First-principles data

the gas-phase reaction Ru(chd)(CO)2 + HOSiH2OSiH2OH → RuH(OSiH2OSiH2OH)(chd)(CO)2, second reactant: a molecular model of a pair of neighbouring silanols; surface modeled: silica; chd: 1,3-cyclohexadiene by r2SCAN-D4//ωB97X-D3(BJ) (remark: not checked against measurements; a proton relay through the neighboring OH wasn't searched, and can be far lower) -> ΔH‡ (298 K, singlet path, vs. separated reactants) 60.6 kJ mol⁻¹
Mo substituting for Al at the Σ3 (112)[1-10] symmetric tilt grain boundary in CsCl-type NiAl, 4.98 solute atoms per nm² by r2SCAN + Landauer transport (remark: this method missed its lab check on pure metals' clean boundaries; may not be converged) -> RA_doped − RA_clean 1.03 fΩ m², specific resistance 1.33 fΩ m², mean electron reflectance 58.1 %, Landauer conductance per unit area 0.4383 ×10¹⁵ S/m²
interstitial C atom just below the stepped (211) surface of iridium, areal carbon concentration 1.4 nm⁻², lowest-energy configuration with the atom in the first 2.15 Å below the surface by rev-vdW-DF2 -> C height above the topmost atoms of the clean surface -0.72 angstrom, r(C–nearest Ir) 1.85 angstrom, Bader net atomic charge Q(C) -0.38 e
InGaZnO$_{4}$ quenched into the amorphous state at 270 K ps⁻¹, O atom (bonded to 2 In and 2 Ga; 3.01 Å from the defect) at an O vacancy (charge 0; the missing O was bonded to 1 In, 1 Ga and 2 Zn; nearest metals Zn at 1.7 Å, Zn at 1.7 Å, Ga at 1.7 Å, In at 2.4 Å and In at 3.4 Å) by DFT (r2SCAN) (remark: not checked against measurements; a learned potential made the glass; includes a lasting rearrangement of the glass; with the core hole its sign may differ) -> initial-state oxygen 1s core-electron binding energy minus its mean value in the film without defects 0.22 eV, O 1s binding energy shift in the initial-state approximation, relative to the same atom without the defect -0.33 eV
imidazole adsorbed on β-Si3N4(0001) with 6.0 F and 6.0 NH per nm², 0.67 intact molecules per nm² by RPBE-D3//r2SCAN+rVV10 (remark: not checked against measurements) -> E$_{slab}$+ads − E$_{slab}$ − E$_{ads}$,free -0.51 eV
amorphous In-Ga-O with In:Ga = 1:1, 13 non-hydroxyl O atoms (those within 4 Å of the defect) at interstitial H (charge -1; as a hydroxyl; nearest metals Ga at 2.5 Å, In at 2.6 Å, Ga at 2.8 Å, In at 3.2 Å and In at 3.3 Å) by DFT (r2SCAN) (remark: not checked against measurements; a learned potential made the glass; metals trap two of the electrons, and in HSE06 such forms are almost never as stable as charge +1; without the cell's charged background, about 0.2 eV higher per unit of positive charge) -> initial-state ⟨E$_{B}$(defect) − E$_{B}$(no defect)⟩ for the O 1s level of the same atoms -0.06 eV
bulk crystalline ZrF$_{4}$ (C2/c), etch reaction ZrF4(s) + Hdmae(g) → ZrF3(dmae)(g) + HF(g) (dmae = 2-dimethylaminoethoxide) by r2SCAN+rVV10 -> overall reaction energy, normalised to the number of atoms removed 2.30 eV
α-cristobalite SiO$_{2}$(101) with 4.9 Q³ silanols/nm², intact adsorbed BBr3, 0.61 nm⁻² coverage by r2SCAN on r2SCAN+rVV10 geometries -> adsorption-induced vacuum level shift ΔE$_{vac}$ (relative to the surface without adsorbate) 0.55 eV
F-43m InP host with beryllium incorporated at 1.56% of the indium lattice positions (3.1×10²⁰ cm⁻³), non-SOC calculation, ordered array of charge-neutral dopants, undoped r2SCAN+rVV10 cell parameters by DFT (r2SCAN) (remark: not checked against measurements) -> rms hole–defect scattering matrix element of the dopant multiplied by supercell volume Ω, for q = 0.46 Å⁻¹ at 0.16 eV from the valence band maximum 16 eV Å³
tetragonal SrTiO3 (I4/mcm), vacancy of Ti, charge -1, spin 1/2, about C1 symmetry, nucleus: Ti with 6 O at 1.78 to 2.39 Å, 3.39 Å from the atom with the most spin by r2SCAN on HSE06 geometries (remark: this charge is never the stable one; the state is in doubt; some of the distortion may be the host's own) -> ⁴⁷Ti quadrupolar coupling constant 41.9 MHz, site spin magnetisation (Voronoi-cell integration) 0.004 electrons
CH$_{4}$/m-ZrO$_{2}$(-111) adsorption system, fluorinated surface with 18.0 fluorine atoms/nm², 0.75 intact molecules per nm² by rev-vdW-DF2//r2SCAN+rVV10 (remark: not checked against measurements; the surface is metastable, as it has a lower form) -> E$_{slab}$+ads − E$_{slab}$ − E$_{ads}$,free -0.14 eV
H dopant in an interstitial position at the Σ5 [001](210) symmetric tilt grain boundary in RuAl of CsCl type, Γ = 1/1.19 atoms/nm² by DFT-PBEsol (remark: not checked against measurements) -> Rice-Wang strengthening energy per solute atom (positive = strengthening, negative = embrittling), solute in its most stable site on either fracture surface -0.73 eV
Mo$_{2}$BC (Cmcm), r2SCAN-optimized geometry with lattice parameters c < a < b by r2SCAN + SOC (remark: the lattice has imaginary phonons at 295 K in one or more functionals) -> ρ₀λ product along a (constant mean free path approximation) 8.76 ×10⁻¹⁶ Ω m², ρ₀λ product along b (constant mean free path approximation) 24.4 ×10⁻¹⁶ Ω m², (ρ₀λ)_c, constant mean free path 9.06 ×10⁻¹⁶ Ω m², ρ×λ figure of merit (constant mean free path, from the isotropic average of the conductivity tensor) 11.3 ×10⁻¹⁶ Ω m²
wurtzite Al0.75Sc0.25N with Zn on 2.08% of the cation sites and O on 2.08% of the anion sites, stress-free, one quasi-random Al35Sc12ZnN47O cell, single domain by r2SCAN+rVV10 -> frozen-ion piezoelectric constant e33 -0.50 C/m2, internal-strain term of e33 2.75 C/m2, clamped-ion elastic constant C33 389 GPa
the gas-phase dissociative electron attachment e⁻ + GaH(NH2) → GaH⁻ + NH2 by PBE0-D3(BJ)//ωB97X-D3(BJ) (remark: not checked against measurements) -> E$_{th}$ (thermochemical, 0 K) 1.99 eV
borosilicate glass (Si$_{30}$B$_{8}$O$_{72}$ model, Si:B = 15:4), one Ar atom by PBE0-D3(BJ) on r2SCAN+rVV10 geometries (remark: not checked against measurements; the glass is a bond-switching model) -> E(host + gas) − E(host) − E(free gas) at the most stable site (median of 5 cells) -0.24 eV
amorphous InGaZnO_x (In/Ga/Zn molar ratio 5/1/3), O atom (bonded to 3 In and 1 Zn at 1.97 to 2.20 Å), defect-free quenched configuration #1 by r2SCAN with semicore states (remark: such values missed their lab check; a learned potential made the glass) -> ¹⁷O C_Q 1.23 MHz
Lu-doped wurtzite Al$_{0.75}$Sc$_{0.25}$N with Lu on 4.17% of cation sites, zero external stress, single Al$_{34}$Sc$_{12}$Lu$_{2}$N$_{48}$ SQS cell, concerted ferroelectric switching via layered hexagonal geometry by r2SCAN+rVV10 (remark: not checked against measurements) -> polarization switching barrier 120.9 meV per formula unit, energy of the switched state referenced to the as-built state, dopants staying on the same sites 6.6 meV per formula unit, ½ΔP on switching, c-axis component 114.1 μC/cm2
the gas-phase dissociative electron attachment e⁻ + Ru(C4H6)(CO) → Ru(CO)⁻ + 1,3-C4H6, ligand: butadiene by B2GP-PLYP-D3(BJ)//ωB97X-D3(BJ) (remark: not checked against measurements; spin-contaminated) -> E$_{th}$ (thermochemical, 0 K) 1.76 eV
CH$_{3}$O* → CH$_{3}$* + O* on the Si-terminated tetragonal WSi$_{2}$(112) surface by harmonic transition-state theory on rev-vdW-DF2 (remark: this method missed its lab check on barriers; the surface itself rearranges) -> decadic logarithm of the forward rate coefficient in s⁻¹ at 200 °C -6.5, decadic logarithm of the forward rate coefficient in s⁻¹ at 300 °C -3.0, decadic logarithm of the forward rate coefficient in s⁻¹ at 400 °C -0.4, log10 of the site-normalized backward rate constant in s⁻¹ at unit coverages, 300 °C -11.8
bare silicon (001) wafer surface, 2×1 reconstructed, reaction SiHCl3(g) → SiCl3* + H* (dissociative adsorption; SiCl3 goes to the Ge atom and H to the Si atom) at neighbouring atoms of two dimers in one row (bare Si and bare Ge), cell cross-section 2.36 nm² parallel to the surface by HSE06-D3(BJ)//r2SCAN+rVV10 (remark: not checked against measurements) -> energy of adsorption before reaction, with negative values for bound states -0.59 eV
cleavage of CHCCHCHCC* into CHCCH* and CHCC* on IrSi(011) terminated by Si (axis convention b < a < c) by harmonic transition-state theory on r2SCAN+rVV10//rev-vdW-DF2 (remark: the same calculation in rev-vdW-DF2 missed its lab check on barriers) -> decadic logarithm of the forward rate coefficient in s⁻¹ at 200 °C -7.2, decadic logarithm of the forward rate coefficient in s⁻¹ at 300 °C -3.5, decadic logarithm of the forward rate coefficient in s⁻¹ at 400 °C -0.9, log10 of the site-normalized backward rate constant in s⁻¹ at unit coverages, 300 °C 2.7
amorphous HfO$_{2}$ with 6.7 OH/nm², reaction Ru(tmm)(CO)3 → Ru(tmm)(CO)2* + CO (Ru(tmm)(CO)3 = tricarbonyl(trimethylenemethane)ruthenium), 1.19 nm² slab cell, gas phase at 10 Pa by transition-state theory on r2SCAN+rVV10 (remark: not checked against measurements; one patch of a glass that a learned potential made; with estimated vibrations) -> Arrhenius desorption energy E$_{des}$ of the gaseous product, T = 250 °C 0.36 eV, log10 A (s⁻¹) for desorption of the gaseous product at 250 °C 13.9, decadic logarithm of the rate constant for release of the gaseous product from the surface in s⁻¹ at 250 °C 10.4
Y/Nb co-substituted Pca2₁ HfO$_{2}$ (Y on 6.25% of cation sites, Nb on 6.25% of cation sites), stress-free, single Hf$_{28}$Y$_{2}$Nb$_{2}$O$_{64}$ special quasirandom structure, lowest-barrier path found without constraints for polarization reversal in 32 formula units by DFT (LDA) (remark: not checked against measurements) -> polarization switching barrier 55.1 meV per formula unit